RuMnBr$_6$ (space group C2/m, no. 12) (-2.4% (010) biaxial strain) was studied in r2SCAN+rVV10, where its magnetic moment per atom equals 0.83 μB/atom.